- missing oxygen atom in amorphous In-Ga-Zn oxide with In, Ga and Zn in the atomic ratio 3:1:2, model 3 (168 atoms/cell): HISS + transition-state theory with r2SCAN prefactors (remark: a learned potential made the glass; not checked against measurements; corrected for the glass's own relaxation) log10 of the diffusivity's Arrhenius prefactor in cm²/s (charge +2, 100 to 400 °C) -1.2
- interstitial H in amorphous In-Zn oxide (In:Zn = 1:3), 153-atom sample no. 7: DD-PBE0 + transition-state theory with r2SCAN prefactors (remark: a learned potential made the glass; the activation energy is too high, to judge by measurements) log10 of the diffusivity's Arrhenius prefactor in cm²/s (charge +1, 100 to 400 °C) -0.8